First-principles data

Task: estimate the HSE result for an yttrium substitutional in diamond (carbon) (net spin moment: 0 μB for charge +1, 1 μB for charge 0) (remark: the spin is unsure; may be a broken-symmetry spin state).
Answer: ε(+1/0) − Ev 1.17 eV and Ec − ε(+1/0) 4.13 eV

Task: estimate the r²SCAN result for the zinc–vacancy complex (Zn_Ga–Vac_As) in zinc-blende gallium arsenide (net spin moment: 1 μB for charge -1, 0 μB for charge -2) (remark: one charge is never the lowest (negative U); this method missed its lab check).
Answer: ε(-1/-2) − Ev 0.85 eV and Ec − ε(-1/-2) 0.11 eV